DFT results

With MACE-MPA-0 (machine-learned potential), we obtain for a neutral Nb-on-Ta antisite (site 4 of 4) in Ta8Nb5 (P-1) (26-atom cell, Ta-rich) a formation energy E_f of 0.02 eV.
With RS-DDH, we obtain for S replacing O (SO) in Cu2SrO2 (I4_1/amd) (1 in 20) a calculated largest energy gap near the Fermi level of 3.367 eV and a calculated E_gap (HOMO-LUMO) of 3.367 eV. As measured, undoped Cu2SrO2 (tetragonal, I41/amd) has a band gap of 3.3 eV (direct).
With HSE, we obtain for Si replacing As (SiAs) (next to 2 Al and 2 In) in AlIn4PAs4 (I-4m2) (1 in 12) a calculated largest energy gap near the Fermi level of 0.762 eV and a calculated E_gap (HOMO-LUMO) of 0.000 eV.
Calculations on Bi replacing S (BiS) (site 3 of 3) in enargite-type Cu3SbS4 (1 in 16) with r2SCAN+D4+SOC yield a density of states within about 0.4 eV of the Fermi energy of 0.404 states/eV per atom.
With PET-OMAD-S (machine-learned potential), we obtain for a (0001) slab of RhIr2 (P-3m1) (13.2 Å film) a surface formation energy of 2.59 J/m².
With GGA-PBEsol, we obtain for Ge replacing C (GeC) (4-fold site) in CaC2-III (1 in 48) a substitution energy of 2.06 eV.
With r²SCAN, we obtain for Sc4K3CsTe8 (Imm2) an average distance between K and its 6 nearest neighbours of 3.543 Å.
Calculations on a (010) slab of RuCs4O4 (C2/m) (6.6 Å film) with HISS yield an IP of 2.31 eV.